DFT results

* bare W(110) surface, MoCl5 adsorbed on a full inhibitor layer of p-toluidine (bound by toluidine → C7H8N* + ½ H2; 2.0 per nm²), 1.48 nm² cell: rev-vdW-DF2//r²SCAN+rVV10 (remark: not checked against measurements; the adsorbed precursor is ionized, so this holds only at about one per cell) molecular E_ads, negative for exothermic adsorption -2.52 eV
* the reaction CH3N(CH3)NH* → N(CH3)2* + NH* on N/Ti-terminated TiN(100): rev-vdW-DF2 (remark: this method missed its lab check) Ea from the adsorbed reactant 0.96 eV
* 3C-SiC (F-43m), Cl on C's site, charge +1, no free-carrier scattering, 1e20 defects/cm³: HSE06 (partly with r²SCAN force constants) + T-matrix and Boltzmann transport (remark: the same calculation in r2SCAN missed its lab check on dopants that give free carriers; the defect's scattering is probably a little low; from a small supercell, whose images affect the defect strongly) average inverse relaxation time for phonon-defect scattering at 2 THz (force-constant change ΔK only) 0.18 ns⁻¹, average inverse relaxation time for phonon-defect scattering at 3 THz (force-constant change ΔK only) 1.3 ns⁻¹, average inverse relaxation time for phonon-defect scattering at 4 THz (force-constant change ΔK only) 6.6 ns⁻¹, average inverse relaxation time for phonon-defect scattering at 6 THz (force-constant change ΔK only) 240 ns⁻¹, average inverse relaxation time for phonon-defect scattering at 8 THz (force-constant change ΔK only) 110 ns⁻¹, average inverse relaxation time for phonon-defect scattering at 12 THz (force-constant change ΔK only) 110 ns⁻¹
* transition state for the gas-phase silylation reaction BCl3 + SiH2Cl2 → BCl2SiHCl2 + HCl, singlet path: ωB97X-D3(BJ) absolute frequency of the imaginary mode 918 cm^-1, r(B–H) for the extra bond linking the two reactants 1.45 Å, order of the additional boron-hydrogen bond between the two reacting species from Mayer analysis 0.21, net Hirshfeld charge on the first reactant moiety -0.12 e
* H at the (10-12)[1-210] symmetric tilt grain boundary in hcp Ru, interstitial, 1.46 solute atoms per nm²: r2SCAN minimum H–Ru separation 1.91 Å, Bader charge on the hydrogen solute -0.23 e, expansion normal to the boundary relative to the clean boundary 0.02 Å
* amorphous InGaZnO4 (cooled at 3 K/ps), Zn atom (bonded to 5 O; to 4 O without the defect; 2.53 Å from the defect) at interstitial H (charge +1; as a hydroxyl; nearest metals Zn at 2.4 Å, Zn at 2.5 Å, In at 2.6 Å, In at 2.8 Å and Ga at 3.3 Å): HSE06 on r²SCAN geometries (remark: such values missed their lab check; a learned potential made the glass; the sign means little, as η is near 1) ⁶⁷Zn quadrupole coupling C_Q (eQV_zz/h) -5.3 MHz
* gaseous Ir(Me-amd)(C2H4), name: (N,N'-dimethylacetamidinato)(ethylene)iridium: B2GP-PLYP-D3(BJ)//ωB97X-D3(BJ) (remark: not checked against measurements) adiabatic IP 6.24 eV, adiabatic electron affinity 0.87 eV, first VDE of the corresponding monoanion 1.71 eV
* TiC (No. 225), solute Co atoms, rich limits set by the pure elements or spontaneous vacancies, ignoring other compounds: optB86b-vdW on r²SCAN geometries (remark: not checked against measurements) Q_int (equilibrium, Ti-rich, from the most stable site) 3.32 eV, Q_int (equilibrium, C-rich, from the most stable site) 4.18 eV
* AlN(0001) fully covered by NH2 and NH3 in a 3:1 ratio, one per top Al site, reaction N-H* + Mo(MeCp)(CO)2(NO) → N-Mo(CO)2(NO)* + MeCpH (Mo(MeCp)(CO)2(NO) = dicarbonyl(methylcyclopentadienyl)(nitrosyl)molybdenum), 1.00 nm² cell: rev-vdW-DF2//r²SCAN+rVV10 (remark: not checked against measurements; the gaseous product is hardly bound there; the polar slab has an unscreened field) final-state energy with products adsorbed, relative to reactants at infinite separation 2.15 eV
* BuSH adsorbed on amorphous Si3N4 with 4.3 NH2 and 4.3 NH per nm², coverage 0.86 per nm², intact: r²SCAN+rVV10 (remark: one small patch, and a learned potential made the glass; the surface is metastable, as it has a lower form) deformation energy of the surface 0.03 eV, distortion energy of the adsorbate, E_dist,ads 0.02 eV, ΔE_int of the deformed adsorbate and slab -0.81 eV, non-local van der Waals contribution to the adsorption energy -0.37 eV
* CH4 on Mo(321): RPBE//rev-vdW-DF2 (remark: the same calculation in rev-vdW-DF2 missed its lab check) ΔE_ads (negative for stable adsorption) 0.11 eV
* hydroxylated monoclinic HfO2(-111), with 2.3 terminal OH and 2.3 bridging OH per nm², reaction O-Hf(OMe)3* + H2O → O-Hf(OH)(OMe)2* + MeOH (co-reactant's ligand exchange; following O-H* + Hf(OMe)4 → O-Hf(OMe)3* + MeOH; the grafted Hf is bonded to two O of the surface), 1.31 nm² cell: r²SCAN+rVV10 product-state bond length of the newly formed Hf–O bond 1.94 Å